{"compound": "trigonal ordered Ga₀.₅Al₀.₅As", "space_group": "P3m1, no. 156", "system": "Pb_{Al} (site 3 of 3), 1 in 12", "method": "rSCAN", "remark": "doubtful: the moment doesn't fit the electron count, so bands are partly filled on this k-mesh", "net spin moment of the cell [μB]": 0.653, "largest spin moment on one atom [μB]": 0.071}
{"compound": "rhombohedral LiYS₂ (112̄0)", "space_group": "R3̄m, no. 166", "system": "5.8 Å film", "method": "HSE06@PBE", "electron affinity [eV]": 2.63}